Calculated properties

We ran HISS on H at an interstitial site paired with C replacing N (H_i–C_N) in beta-Si3N4 (N site surrounded by 3 Si atoms averaging 1.74 Å away, m_tot(q = -1) = 1 μB, m_tot(q = -2) = 0 μB, q = -2 not in its ground-state configuration) (remark: one charge is never the lowest (negative U); the pair isn't bound at some charges; such values missed their lab check) and found that its full width at half maximum of the emission band at 0 K for hole capture at charge -2 is 0.83 eV.
When substitutional S paired with substitutional Pt (SSi–PtSi) in Si (spin-polarized, total moment 1 μB at charge state +1 and 2 μB at charge state 0) is calculated with DD-r2SCAN (remark: the spin is unsure; such values missed their lab check), the spectral width of the emission at T = 0 K (e⁻ capture, initial q = +1) is 0.11 eV and the full width at half maximum of the emission band at 0 K for hole capture at charge 0 is 0.12 eV.
When C on O's site next to a vacancy of O in alpha-Al2O3 (space group R-3c) (net spin 1 μB at charge +1 and 0 μB at charge 0, in a metastable form at charge +1) is calculated with DD-r2SCAN (remark: such values missed their lab check), the spectral width of the emission at T = 0 K (e⁻ capture, initial q = +1) is 0.72 eV and the full width at half maximum of the emission band at 0 K for hole capture at charge 0 is 0.74 eV.
When vanadium replacing Si paired with Ga replacing Si in 4H-SiC (hk configuration on Si sites, total magnetic moment 0 μ_B for q = 0 and 1 μ_B for q = -1) is calculated with r2SCAN meta-GGA (remark: such values missed their lab check), the spectral width of the emission at T = 0 K (e⁻ capture, initial q = 0) is 0.39 eV and the full width at half maximum of the emission band at 0 K for hole capture at charge -1 is 0.39 eV.
When Zr replacing Si paired with As replacing Si (ZrSi–AsSi) in low quartz (SiO2) (spin-polarized, total moment 1 μB at charge state 0 and 0 μB at charge state -1) is calculated with HSE06 hybrid DFT (remark: one charge is never the lowest (negative U); such values missed their lab check), the spectral width of the emission at T = 0 K (e⁻ capture, initial q = 0) is 0.65 eV and the full width at half maximum of the emission band at 0 K for hole capture at charge -1 is 0.58 eV.